PtTa (Pmma)
functional: DFT-r2SCAN
lattice constant a: 13.90 Å
b lattice parameter: 2.804 Å
lattice constant c: 4.972 Å